Calculated properties

Within r2SCAN meta-GGA, HfZr5In6 (Immm) is found to have a C_abs/V of a small sphere in water (400–700 nm) of 14 μm²/μm³ and a C_abs/V of a small sphere in water (700–1350 nm) of 6.8 μm²/μm³.

Within r2SCAN meta-GGA, scandium palladium aluminum germanide (Sc3PdAl3Ge2) (P-62m) is found to have a C_abs/V of a small sphere in water (400–700 nm) of 12 μm²/μm³ and a C_abs/V of a small sphere in water (700–1350 nm) of 4.3 μm²/μm³.

Sr2AgSn2 (C2/m) was studied in r2SCAN meta-GGA, where its C_abs/V of a small sphere in water (400–700 nm) equals 14 μm²/μm³ and its C_abs/V of a small sphere in water (700–1350 nm) equals 5.4 μm²/μm³.

Within r2SCAN meta-GGA, Ta2Fe3Ir intermetallic (P63/mmc) is found to have a C_abs/V of a small sphere in water (400–700 nm) of 12 μm²/μm³ and a C_abs/V of a small sphere in water (700–1350 nm) of 3.9 μm²/μm³.

SrPdZn intermetallic (Pnma) was studied in r2SCAN meta-GGA, where its C_abs/V of a small sphere in water (400–700 nm) equals 26 μm²/μm³ and its C_abs/V of a small sphere in water (700–1350 nm) equals 6.6 μm²/μm³.

Within r2SCAN meta-GGA, ZrTaCr4 intermetallic (F-43m) is found to have a C_abs/V of a small sphere in water (400–700 nm) of 8.7 μm²/μm³ and a C_abs/V of a small sphere in water (700–1350 nm) of 2.2 μm²/μm³.

Ta2Pd9Ga intermetallic (P4/mmm) was studied in r2SCAN meta-GGA, where its C_abs/V of a small sphere in water (400–700 nm) equals 8.7 μm²/μm³ and its C_abs/V of a small sphere in water (700–1350 nm) equals 2.3 μm²/μm³.

Within r2SCAN meta-GGA, SrNiCuSi (P-6m2) is found to have a C_abs/V of a small sphere in water (400–700 nm) of 33 μm²/μm³ and a C_abs/V of a small sphere in water (700–1350 nm) of 5.4 μm²/μm³.

Au2HfIn (Fm-3m) was studied in r2SCAN meta-GGA, where its C_abs/V of a small sphere in water (400–700 nm) equals 16 μm²/μm³ and its C_abs/V of a small sphere in water (700–1350 nm) equals 4.2 μm²/μm³.

Within r2SCAN meta-GGA, RhBi intermetallic (Pnma) is found to have a C_abs/V of a small sphere in water (400–700 nm) of 13 μm²/μm³ and a C_abs/V of a small sphere in water (700–1350 nm) of 4.2 μm²/μm³.

Within r2SCAN meta-GGA, La2Cu intermetallic (I4/mmm) is found to have a C_abs/V of a small sphere in water (400–700 nm) of 20 μm²/μm³ and a C_abs/V of a small sphere in water (700–1350 nm) of 4.7 μm²/μm³.

Ca2IrGa2 intermetallic (C2/m) was studied in r2SCAN meta-GGA, where its C_abs/V of a small sphere in water (400–700 nm) equals 21 μm²/μm³ and its C_abs/V of a small sphere in water (700–1350 nm) equals 7.2 μm²/μm³.

Within r2SCAN meta-GGA, In8GaBi2 (C2/m) is found to have a C_abs/V of a small sphere in water (400–700 nm) of 7.4 μm²/μm³ and a C_abs/V of a small sphere in water (700–1350 nm) of 1.8 μm²/μm³.

Within r2SCAN meta-GGA, CaNi3P2 (C2/m) is found to have a C_abs/V of a small sphere in water (400–700 nm) of 21 μm²/μm³ and a C_abs/V of a small sphere in water (700–1350 nm) of 5.7 μm²/μm³.

Sc4Ru2ZnSn intermetallic (R-3m) was studied in r2SCAN meta-GGA, where its C_abs/V of a small sphere in water (400–700 nm) equals 13 μm²/μm³ and its C_abs/V of a small sphere in water (700–1350 nm) equals 7.4 μm²/μm³.

copper magnesium telluride (Cu3MgTe4) (P-43m) was studied in r2SCAN meta-GGA, where its C_abs/V of a small sphere in water (400–700 nm) equals 31 μm²/μm³ and its C_abs/V of a small sphere in water (700–1350 nm) equals 12 μm²/μm³.